PBEsol run on U3Os2NiAl3 (P-62m, hexagonal) finished: softest optical mode frequency at q = 0 (negative if unstable) = 68.02 cm-1
PBEsol run on Sr2AgO2I (R-3m, rhombohedral) finished: softest optical mode frequency at q = 0 (negative if unstable) = 51.51 cm-1, mean electronic dielectric constant ε_∞ = 4.282, energy at which optical absorption first reaches 10 per micrometre = 3.184 eV, reflectivity R(λ = 589 nm) = 15.67 %, refractive index at a wavelength of 589 nm = 2.311, Im(ñ) at 589 nm = 0.000
PET-MAD-S 1.6 (machine-learned potential) run on Si (C2/m, monoclinic), (010) plane strained biaxially by +2.4% finished: softest optical mode frequency at q = 0 (negative if unstable) = 128.7 cm-1
MACE-MPA-0 (machine-learned potential) run on FeCoNi4 (Pmmm) finished: softest optical mode frequency at q = 0 (negative if unstable) = 102.9 cm-1
SevenNet-l3i5 (machine-learned potential) run on Pb6S5Se (C2/m, monoclinic) finished: softest optical mode frequency at q = 0 (negative if unstable) = 19.44 cm-1
MACE-MPA-0+D3(BJ) (machine-learned potential) run on C4H12F4O2Se2Sn2 (P-1, triclinic) finished: softest optical mode frequency at q = 0 (negative if unstable) = 42.73 cm-1
PET-OMAD-S+D3(BJ) (machine-learned potential) run on C8H6O4 (P-1, triclinic), pressure: 4 GPa finished: softest optical mode frequency at q = 0 (negative if unstable) = 89.66 cm-1
PBEsol run on ordered CdS0.5Se0.25Te0.25 (P3m1, trigonal), -3% [0001] uniaxial strain, lateral dimensions fixed finished: softest optical mode frequency at q = 0 (negative if unstable) = 20.98 cm-1
BEEF-vdW run on Au3Sn (Fm-3m, cubic) finished: softest optical mode frequency at q = 0 (negative if unstable) = 68.60 cm-1
PET-MAD-S 1.6 (machine-learned potential) run on HgZn5S5Se (P3m1, trigonal) finished: softest optical mode frequency at q = 0 (negative if unstable) = 25.21 cm-1
PET-OMAD-S+D3(BJ) (machine-learned potential) run on C32H30O8S2 (P-1, triclinic) finished: softest optical mode frequency at q = 0 (negative if unstable) = 24.77 cm-1
PET-OMat-S (machine-learned potential) run on Fe7Pt2Co5 (P4/mmm) finished: softest optical mode frequency at q = 0 (negative if unstable) = 42.56 cm-1
HSE06 run on Rh7Tl (Fm-3m, cubic) finished: softest optical mode frequency at q = 0 (negative if unstable) = 81.84 cm-1
PBEsol run on MnAl6Ge2 (P-62m, hexagonal) finished: softest optical mode frequency at q = 0 (negative if unstable) = 96.92 cm-1
PET-OMat-S (machine-learned potential) run on TiCr2RuC2 (P6_3/mmc, hexagonal) finished: softest optical mode frequency at q = 0 (negative if unstable) = 49.03 cm-1
PET-OMat-S (machine-learned potential) run on ordered LaRuSn0.5Si0.5 (P4mm, tetragonal) finished: softest optical mode frequency at q = 0 (negative if unstable) = 78.54 cm-1
PET-OMAD-S (machine-learned potential) run on BaPtSi3 (I4mm, tetragonal), (001) plane strained biaxially by -3% finished: softest optical mode frequency at q = 0 (negative if unstable) = 119.8 cm-1
MACE-MPA-0 (machine-learned potential) run on MnNi7 (P-6m2, hexagonal) finished: softest optical mode frequency at q = 0 (negative if unstable) = 129.0 cm-1
GFN1-xTB (tight binding) run on In3Ga3AsN5 (Pm, monoclinic) finished: softest optical mode frequency at q = 0 (negative if unstable) = 12.70 cm-1
PET-MAD-S 1.6 (machine-learned potential) run on TaAsSe (Immm, orthorhombic) finished: softest optical mode frequency at q = 0 (negative if unstable) = 89.86 cm-1
PET-OMat-S (machine-learned potential) run on TaCo7 (Fm-3m, cubic) finished: softest optical mode frequency at q = 0 (negative if unstable) = 80.68 cm-1
PET-OMat-S (machine-learned potential) run on Hf2V (C2/m, monoclinic) finished: softest optical mode frequency at q = 0 (negative if unstable) = 37.05 cm-1
SevenNet-0 (machine-learned potential) run on Pb3AsO4F3 (P1, triclinic) finished: softest optical mode frequency at q = 0 (negative if unstable) = 31.56 cm-1
PET-OMat-S (machine-learned potential) run on K2ZrCu2S4 (C2/m, monoclinic) finished: softest optical mode frequency at q = 0 (negative if unstable) = 68.86 cm-1